First-principles data

Formula & Space group & Functional & DOS near E_F (about ±0.2 eV) [states/eV per atom] \\
\hline
HfV₃N₄ & P4/mmm, No. 123 & optB88-vdW & 0.838 \\